First-principles data

| Compound | Space group | System | Functional | Remark | Result |
|---|---|---|---|---|---|
| h-BN | - | interstitial Al | HSE06 | this charge state isn't settled | distance from the Al atom to its nearest neighbour, N (charge -2) 1.86 Å |
| Si2CN4 | Aea2 | interstitial Al | r2SCAN | - | distance from the Al atom to its nearest neighbour, N (charge +3) 1.93 Å; distance from the Al atom to its nearest neighbour, N (charge +1) 1.83 Å; distance from the Al atom to its nearest neighbour, N (charge 0) 1.92 Å; distance from the Al atom to its nearest neighbour, N (charge -1) 1.89 Å; distance from the Al atom to its nearest neighbour, N (charge -3) 1.96 Å; distance from the Al atom to its nearest neighbour, N (charge -4) 1.91 Å |